## oP10-FeB₄
SCAN results
electronic density of states near the Fermi level (within about 0.4 eV): 0.332 states/eV per atom